Simulation summary

crystal, space group, system, method, result
RuAsSe, P21/c, "(001) surface, 5.7 Å film", DFT (r2SCAN), mean nearest-neighbor separation 2.371 Å; separation of the film's two opposite outermost atomic planes 3.824 Å; minimum atomic pair distance r_min 2.354 Å
ilmenite-type zinc metastannate(10-11) surface, -, film thickness 17.5 Å, hybrid DFT (HSE06), mean nearest-neighbor separation 2.004 Å; separation of the film's two opposite outermost atomic planes 17.34 Å; minimum atomic pair distance r_min 1.893 Å
FInSe, C2/m, "nanosheet, 1L", HSE06+D3, mean nearest-neighbor separation 2.275 Å; geometric thickness (center to center of the outermost atoms) 3.490 Å; a-axis length 3.899 Å; unit cell dimension b 5.849 Å
Bi4MgSr2Zn(100) surface, I-4m2, film thickness 11.4 Å, DFT (r2SCAN), mean nearest-neighbor separation 3.061 Å; separation of the film's two opposite outermost atomic planes 9.784 Å; minimum atomic pair distance r_min 2.718 Å
CrO4Sn(100) surface, I-4m2, film thickness 3.8 Å, DFT (r2SCAN), mean nearest-neighbor separation 1.864 Å; separation of the film's two opposite outermost atomic planes 3.542 Å; minimum atomic pair distance r_min 1.700 Å
Ag2Ca4GaZn(11-20) surface, R-3m, film thickness 12.8 Å, DFT (r2SCAN), mean nearest-neighbor separation 3.076 Å; separation of the film's two opposite outermost atomic planes 10.60 Å; minimum atomic pair distance r_min 2.961 Å
ClSbTe, P3m1, "nanosheet, 1L", r²SCAN+D3(BJ), mean nearest-neighbor separation 2.905 Å; geometric thickness (center to center of the outermost atoms) 3.321 Å; a-axis length 4.156 Å
GeNiV(010) surface, Pnma, film thickness 5.4 Å, DFT (r2SCAN), mean nearest-neighbor separation 2.373 Å; separation of the film's two opposite outermost atomic planes 3.976 Å; minimum atomic pair distance r_min 2.256 Å
Ca2Al3, Fdd2, "(100) surface, 7.6 Å film", DFT (r2SCAN), mean nearest-neighbor separation 2.833 Å; separation of the film's two opposite outermost atomic planes 6.215 Å; minimum atomic pair distance r_min 2.582 Å
BaCuGa3, I4mm, "(100) surface, 8.8 Å film", DFT (r2SCAN), mean nearest-neighbor separation 2.696 Å; separation of the film's two opposite outermost atomic planes 6.900 Å; minimum atomic pair distance r_min 2.496 Å
PtRhW(100) surface, I4mm, film thickness 5.5 Å, DFT (r2SCAN), mean nearest-neighbor separation 2.575 Å; separation of the film's two opposite outermost atomic planes 3.914 Å; minimum atomic pair distance r_min 2.521 Å
AlCaGaZn2(100) surface, Imm2, film thickness 10.2 Å, DFT (r2SCAN), mean nearest-neighbor separation 2.643 Å; separation of the film's two opposite outermost atomic planes 8.529 Å; minimum atomic pair distance r_min 2.458 Å
BiO12Sc6(11-20) surface, R-3, film thickness 9.4 Å, DFT (r2SCAN), mean nearest-neighbor separation 2.025 Å; separation of the film's two opposite outermost atomic planes 8.322 Å; minimum atomic pair distance r_min 1.944 Å
CdS2Se3Zn4(11-20) surface, R3m, film thickness 6.0 Å, hybrid DFT (HSE06), mean nearest-neighbor separation 2.362 Å; separation of the film's two opposite outermost atomic planes 4.423 Å; minimum atomic pair distance r_min 2.264 Å
CdPbSe4Zn2(100) surface, I-4, film thickness 9.2 Å, hybrid DFT (HSE06), mean nearest-neighbor separation 2.512 Å; separation of the film's two opposite outermost atomic planes 9.621 Å; minimum atomic pair distance r_min 2.383 Å
C4Sc2Zr3(001) surface, C2/m, film thickness 14.1 Å, DFT (r2SCAN), mean nearest-neighbor separation 2.252 Å; separation of the film's two opposite outermost atomic planes 12.38 Å; minimum atomic pair distance r_min 2.179 Å